First-principles data

W2Te3S, freestanding sheet; PBEsol (remark: doubtful); ionisation energy: 4.6 eV
ScSb3Se2Te4, freestanding sheet; HSE06 (remark: doubtful); ionisation energy: 5.2 eV
Bi2Te2Se, freestanding sheet; HSE06@PBE; ionisation energy: 5.5 eV
InS (indium(II) sulfide), freestanding sheet, in-plane εxx = εyy = +1.6%; PBEsol; ionisation energy: 6.3 eV
BiTeI (bismuth tellurium iodide), freestanding sheet, in-plane εxx = εyy = +2%; BLYP (remark: doubtful); ionisation energy: 5.9 eV
InBCO, freestanding sheet; HSE06 (remark: doubtful); ionisation energy: 8.2 eV
Bi2Sb2SeTe5, freestanding sheet; PBEsol (remark: doubtful); ionisation energy: 5.2 eV
Ga4Te2SeS, sheet; LDA (remark: doubtful); ionisation energy: 5.1 eV
GeSe (germanium(II) selenide), freestanding sheet; LDA (remark: doubtful); ionisation energy: 5.8 eV
La2OSe2, freestanding sheet; PBE; ionisation energy: 4.7 eV
BiSb5Se9, freestanding sheet; PBE; ionisation energy: 5.5 eV
TlBr (thallium monobromide), freestanding sheet, in-plane εxx = εyy = +1.6%; PBE; ionisation energy: 5.6 eV
PbI2 (plumbous iodide), freestanding sheet; PBE; ionisation energy: 6.5 eV
WSeTe, freestanding sheet; PW91 (remark: doubtful); ionisation energy: 4.6 eV
Al2SeS, freestanding sheet; WC (remark: doubtful); ionisation energy: 6.0 eV
KBiCl4, freestanding sheet, in the unit cell of AgBiCl4; HSE06@PBE; ionisation energy: 8.2 eV
WTe2 (tungsten(IV) telluride), freestanding sheet; LDA; ionisation energy: 4.9 eV
CuI, sheet, -3% uniaxial strain in its plane, at right angles to a shortest lattice vector; PBE; ionisation energy: 4.7 eV
Sn3S4Se2, freestanding sheet, uniaxial strain of -0.75% in the sheet plane, transverse to the shortest primitive vector; PBE+D3(BJ); ionisation energy: 6.1 eV
BiSbSeTe2, sheet; HSE06; ionisation energy: 5.3 eV
GaTe, sheet, +6% uniaxial strain in its plane, at right angles to a shortest lattice vector, other dimensions held; PBE; ionisation energy: 5.2 eV
SnPt3S2Se6, freestanding sheet, uniaxial strain εxx = +0.8%, x ∥ shortest lattice vector; RPBE; ionisation energy: 5.4 eV
MoSe2 (molybdenum(IV) selenide), freestanding sheet; HSE06; ionisation energy: 5.7 eV
MoSTe, freestanding sheet, in-plane εxx = εyy = +1.5%; HSE06@PBE (remark: doubtful); ionisation energy: 4.6 eV